Simulation summary

## am-HfO2 with a surface F concentration of 6.7 at./nm², surface Hf atom (bonded to 5 F and O, and to Cl of the adsorbate; 1.8 Å below the adsorbate-free surface's top heavy atom) beside intact adsorbed ZrCl4, at a coverage of 0.84/nm²
r2SCAN ΔSCF on r2SCAN+rVV10 geometries results
remark: its lab check passed, but had no case like this; one small patch, and a learned potential made the glass; the surface is metastable, as it has a lower form; its calibration, in a metal, may not carry over; a bond of the surface opens; less sure for a transition metal in a compound
binding energy E_b of the hafnium 4f7/2 level with respect to the vacuum level of the surface without adsorbates (calibrated to one measured line): 23.09 eV